Simulation summary

According to r2SCAN molecular dynamics, the recoil ejection of SiCl from the surface of slab of Si0.5Ge0.5(100)-(2×1) with one Cl at each end of every surface dimer (Si at z_top − 2.10 Å (z_top = highest atom), SiCl kicked as one unit along the outward normal, bonded to the surface via 2 Si-Si and 1 Si-Ge, A = 1.22 nm², T = 0 K, 8.721 eV recoil, single trajectory) has a kinetic energy of SiCl along the surface normal at t = 120.33 fs of 1.04 eV and a kinetic energy of SiCl along the surface normal at t = 151.7 fs of 0.81 eV.